First-principles data

Ba4Nb2O9 [P-62m], (10-11) surface by r²SCAN => surface formation energy 0.69 J/m^2